Computed values

Task: estimate the PBEsol result for the neutral B<sub>As</sub> defect (site 1 of 2) in trigonal B<sub>3</sub>N<sub>2</sub>As (space group P3m1) (48-atom cell).
Answer: DOS within ~0.4 eV of E<sub>F</sub> 0.093 states/eV per atom

Q: What does HSE06 give for Ti substituting for Mn in BaSrMn2O5 (space group P4/mmm) (1 in 8) (remark: not the ground state)?
A: The DOS within ~0.4 eV of E<sub>F</sub> is 0.043 states/eV per atom, the electron spin polarization in an energy window around E<sub>F</sub> is 100 %, the cell spin magnetic moment is 29 μB and the maximum local spin moment is 3.772 μB.

Task: estimate the TASK result for Nb substituting for Ti (site 3 of 4) in Ti4ZnGa11 (space group P4mm) (25% Nb).
Answer: DOS within ~0.4 eV of E<sub>F</sub> 0.249 states/eV per atom

Task: estimate the PBEsol result for P substituting for S (next to 3 W) in a sheet of TaW2SnS8 (1 in 32).
Answer: DOS within ~0.4 eV of E<sub>F</sub> 0.307 states/eV per atom

Task: estimate the r2SCAN+SOC result for the S<sub>P</sub> defect (9-fold site) in hexagonal Ca<sub>2</sub>Ni<sub>12</sub>P<sub>7</sub> (space group P-6) (1 in 14) (remark: doubtful: the average over energy may be far from the value at the Fermi level itself, and can even change the other way).
Answer: DOS within ~0.4 eV of E<sub>F</sub> 0.532 states/eV per atom

Task: estimate the PBEsol result for the Hg<sub>Ga</sub> defect in tetragonal Fe<sub>5</sub>Ga<sub>2</sub>Si (space group I4/mmm) (12.5% Hg).
Answer: DOS within ~0.4 eV of E<sub>F</sub> 0.906 states/eV per atom, electron spin polarization in an energy window around E<sub>F</sub> 16.04 %, cell spin magnetic moment 9.225 μB and maximum local spin moment 2.170 μB

Q: What does LDA+U give for the Rh<sub>Pd</sub> defect in delafossite PdCoO<sub>2</sub> (1 in 7)?
A: The DOS within ~0.4 eV of E<sub>F</sub> is 0.259 states/eV per atom.

Task: estimate the PBEsol+SOC result for HfV (space group Pm-3m).
Answer: DOS within ~0.4 eV of E<sub>F</sub> 1.495 states/eV per atom, maximum local spin moment 1.660 μB and highest atom-resolved orbital moment m<sub>L</sub> in absolute value 0.119 μB

Task: estimate the MS2 result for the neutral Mg<sub>Si</sub> defect in tetragonal Mg<sub>2</sub>Rh<sub>2</sub>Si (space group P4/mbm) (40-atom cell).
Answer: DOS within ~0.4 eV of E<sub>F</sub> 0.352 states/eV per atom

Task: estimate the HSE06 result for the neutral Zr<sub>Ir</sub> defect in tetragonal Zr<sub>4</sub>IrGa (space group P4/mcc) (24-atom cell).
Answer: DOS within ~0.4 eV of E<sub>F</sub> 0.901 states/eV per atom

Q: What does r2SCAN give for the neutral H<sub>i</sub> defect in tetragonal Pd<sub>2</sub>AuIn (space group P4/mmm) (32-atom cell)?
A: The DOS within ~0.4 eV of E<sub>F</sub> is 0.200 states/eV per atom.

Q: What does HSE06 give for the Si<sub>Bi</sub> defect in tetragonal Sc<sub>4</sub>BBi<sub>2</sub> (space group I4/mmm) (1 in 10)?
A: The DOS within ~0.4 eV of E<sub>F</sub> is 0.462 states/eV per atom.